Simulation summary

[HSEsol] Mg₃Zn₈GaTe₁₂ (P1, #1): calculated band-gap energy = 1.32 eV